First-principles data

HfTaC2 (No. 123) | DFT-PBE | DOS within ~0.2 eV of EF 0.267 states/eV per atom | average band velocity magnitude at EF 8.020 10⁵ m/s
ordered Hf0.25Zr0.75N (No. 65) | MS2 | DOS within ~0.2 eV of EF 0.331 states/eV per atom
CoPdNi2Si2Ge2 (No. 6), on the lattice of PtPdNi2Si2Ge2 | DFT-r2SCAN | DOS within ~0.2 eV of EF 0.324 states/eV per atom
KFe2As2 (No. 139) | DFT-PBE | DOS within ~0.2 eV of EF 0.815 states/eV per atom | spin polarization near the Fermi level -64.55 % | maximum site-projected spin moment 0.908 μ_B
TiNbAl2 (R-3m) | DFT-PBE | DOS within ~0.2 eV of EF 0.939 states/eV per atom | average band velocity magnitude at EF 2.876 10⁵ m/s | Drude plasma energy ħω_p averaged over directions 4.102 eV | intraband plasma energy for polarisation parallel to the basal plane 4.205 eV | c-axis unscreened plasma energy 3.888 eV | ⟨ρλ⟩ (orientational average) 10.57 10⁻¹⁶ Ω m²
CePdGa6 (No. 123) | optB88-vdW (remark: doubtful: the average over energy may be far from the value at the Fermi level itself, and can even change the other way) | DOS within ~0.2 eV of EF 0.996 states/eV per atom
γ-Nb4N3 (No. 139), +3% biaxial strain in the (001) plane | LDA (VWN) | DOS within ~0.2 eV of EF 0.429 states/eV per atom
rock-salt hafnium nitride (No. 225), -3% uniaxial strain along [001] | RPBE | DOS within ~0.2 eV of EF 0.301 states/eV per atom | average band velocity magnitude at EF 10.82 10⁵ m/s | strain energy per atom 17.86 meV/atom | stress along the uniaxial loading direction (positive for tension) -17.24 GPa
Mg2Co3Ni3C2 (P4mm) | DFT-PBEsol | DOS within ~0.2 eV of EF 0.604 states/eV per atom
RuPdGe2 (No. 4), +2.4% biaxial strain in the (001) plane, other dimensions held | DFT-PBE (remark: doubtful) | DOS within ~0.2 eV of EF 0.216 states/eV per atom
KEuHfWO6 (F-43m), at 1.5 GPa | DFT-PBEsol (remark: doubtful) | DOS within ~0.2 eV of EF 0.301 states/eV per atom | spin polarization near the Fermi level 30.56 %
Cr4NbN5 (Immm) | r2SCAN+rVV10 | DOS within ~0.2 eV of EF 0.197 states/eV per atom | spin polarization near the Fermi level -16.72 % | maximum site-projected spin moment 2.770 μ_B